Compound, System, Method, Remark, Result
bare TiN(100), "reaction [C5H4N]* + Mo(PhEt)2 → [C5H4N]Mo(PhEt)* + PhEt (Mo(PhEt)2 = bis(ethylbenzene)molybdenum) at a full inhibitor layer of pyridine (bound by pyridine → C5H4N* + ½ H2; 4.5 per nm²), 1.78 nm² cell, gas at 10 Pa", transition-state theory on rev-vdW-DF2//r2SCAN+rVV10, "not checked against measurements; a structure isn't fully relaxed; from a constrained structure, not a true saddle; its electronic state is in doubt; the final products' energy is unknown; with estimated vibrations", "base-10 logarithm of the per-site net rate in s⁻¹ at 150 °C, assuming no competing reactions -67.8; base-10 logarithm of the per-site net rate in s⁻¹ at 250 °C, assuming no competing reactions -55.2; base-10 logarithm of the per-site net rate in s⁻¹ at 350 °C, assuming no competing reactions -46.6"
SiHMe3 adsorbed on α-quartz SiO2(0001) with 9.7 geminal silanols per nm², "coverage 0.70 per nm², intact", r2SCAN+rVV10, -, smallest interatomic distance between non-bonded adsorbate H and surface Si atoms 3.04 Å
"amorphous mixed oxide of indium, gallium and zinc in the atomic proportions 5:1:6", "In atom (with a share of the trapped electrons; neighbours O at 2.08, 2.24 and 2.26 Å; nearest metal In at 2.93 Å; 1.35 Å from the defect) at an O vacancy (charge 0; the missing O was bonded to 3 In; nearest metals In at 1.3 Å, In at 2.2 Å, In at 3.0 Å, Zn at 3.3 Å and In at 3.3 Å)", LAK on r2SCAN geometries, "such values missed their lab check, which had only other elements; a learned potential made the glass; includes a lasting rearrangement of the glass; the sign means little, as η is near 1", ¹¹⁵In quadrupole coupling C_Q (eQV_zz/h) 320 MHz; asymmetry parameter of the nuclear quadrupole interaction 0.97
"indium gallium oxide (amorphous, 1 In per 5 Ga)", "O atom (bonded to 3 Ga; 3.70 Å from the defect) at an O vacancy holding one H (charge -1; as H on metal; the missing O was bonded to 1 In and 2 Ga; nearest metals Ga at 1.9 Å, In at 2.0 Å, Ga at 2.4 Å, Ga at 3.4 Å and Ga at 3.6 Å)", LAK on r2SCAN geometries, "such values missed their lab check; a learned potential made the glass; metals trap two of the electrons, and in HSE06 such forms are almost never as stable as charge +1", C_Q(¹⁷O) 5.49 MHz